Calculated properties

In3GaAl2N6 in P3m1 (+0.5% biaxial strain in the (10-10) plane) was studied in r2SCAN, where its volume equals 13 Å³/atom.
Within LDA, HfZn2Al in P4/mmm is found to have a density of states within about 0.2 eV of the Fermi level of 0.296 states/eV per atom and a mean Fermi velocity of 6.812 10⁵ m/s.